DFT results

When a neutral Ru-on-Pt antisite defect (Ru_Pt) in PtRu₂ in R32, rhombohedral (24-atom cell, Pt-rich) is calculated with MACE-MPA-0 (machine-learned potential), the formation energy is -0.4 eV.
When Cu substituting for Au (Cu_Au) in AuMg₃ in P6₃/mmc, hexagonal (1 in 8) is calculated with DFT-PBE, the density of states within about 0.4 eV of the Fermi level is 0.313 states/eV per atom.